Q: What does r2SCAN molecular dynamics give for the recoil ejection of Ti from the surface of initially bare TiN(100), then modified (N replaced by O: 11.2 per nm²) (kick along the outward normal to the Ti atom, which has 5 Ti-O bonds to the surface and lies 0.88 Å below the highest atom, 0.71 nm² cell at 0 K, one trajectory after a recoil of 5.955 eV)?
A: The attractive force drawing Ti back to the surface after 10.56 fs is 1.78 eV/Å, the attractive force drawing Ti back to the surface after 22.78 fs is 1.99 eV/Å, the attractive force drawing Ti back to the surface after 36.54 fs is 2.19 eV/Å, the attractive force drawing Ti back to the surface after 49.93 fs is 1.57 eV/Å, the attractive force drawing Ti back to the surface after 69.58 fs is 1.23 eV/Å and the attractive force drawing Ti back to the surface after 92.04 fs is 0.80 eV/Å.